{"formula": "La5YBi2Te4", "sg": "C2", "xc": "r²SCAN", "compression modulus [GPa]": 56}
{"formula": "Rb3K2LiBi2", "sg": "R-3m", "xc": "HSE", "compression modulus [GPa]": 12}
{"formula": "Mn4Ir3PtSn4", "sg": "P-43m", "xc": "GGA-PBEsol", "remark": "not the ground state", "compression modulus [GPa]": 130}
{"formula": "SrCaB4C4", "sg": "I422", "xc": "PET-OMat-S (machine-learned potential)", "compression modulus [GPa]": 125}
{"formula": "V2CrPd", "sg": "Ama2", "xc": "SevenNet-l3i5 (machine-learned potential)", "compression modulus [GPa]": 202}
{"formula": "Sr2Au4ZnAl3", "sg": "P-4m2", "xc": "GGA-PBEsol", "compression modulus [GPa]": 79}
{"formula": "La3YSn4", "sg": "Cm", "xc": "MACE-MPA-0 (machine-learned potential)", "compression modulus [GPa]": 54}
{"formula": "MnFe2PtNi2", "sg": "Pm", "xc": "r²SCAN", "compression modulus [GPa]": 137}
{"formula": "RhSn4", "sg": "Ccce", "xc": "GGA-PBEsol", "compression modulus [GPa]": 77}
{"formula": "CoNiCu2", "sg": "P3m1", "xc": "EAM (force field)", "compression modulus [GPa]": 142}
{"formula": "MgSc2Pd3", "sg": "P4/mmm", "xc": "MACE-MPA-0 (machine-learned potential)", "compression modulus [GPa]": 93}
{"formula": "BaHfAs2O8", "sg": "C2/m", "xc": "MACE-MPA-0 (machine-learned potential)", "compression modulus [GPa]": 52}
{"formula": "Nb2Fe", "sg": "I4/mcm", "xc": "MEAM (force field)", "compression modulus [GPa]": 171}
{"formula": "BaSr3SeTe3", "sg": "Amm2", "xc": "GGA-PBEsol", "compression modulus [GPa]": 37}
{"formula": "SrAuZn2Ge", "sg": "Fmm2", "xc": "r²SCAN", "compression modulus [GPa]": 73}
{"formula": "Pt4Cu5Ge", "sg": "P-1", "xc": "GGA-PBEsol", "compression modulus [GPa]": 212}
{"formula": "Ba2SbAs3P2", "sg": "P1", "xc": "PET-OMAD-S (machine-learned potential)", "compression modulus [GPa]": 38}
{"formula": "Sc3Zr3MnSb2", "sg": "P-62m", "xc": "PET-OMat-S (machine-learned potential)", "compression modulus [GPa]": 84}
{"formula": "Mg2CdY3PtCu2", "sg": "Amm2", "xc": "PET-OMat-S (machine-learned potential)", "compression modulus [GPa]": 66}
{"formula": "Nb2FeNiSn2", "sg": "I-42d", "xc": "r²SCAN", "compression modulus [GPa]": 164}
{"formula": "LiNaPb2Br4Cl2", "sg": "P1", "xc": "PET-OMat-S+D3(BJ) (machine-learned potential)", "compression modulus [GPa]": 20}
{"formula": "Ru2PtAg", "sg": "R3m", "xc": "GGA-PBEsol", "compression modulus [GPa]": 241}
{"formula": "Hf2RuGe2", "sg": "P4/mbm", "xc": "GGA-PBEsol", "compression modulus [GPa]": 177}
{"formula": "MgPt4Ni3Pd", "sg": "Fmm2", "xc": "GGA-PBEsol", "compression modulus [GPa]": 208}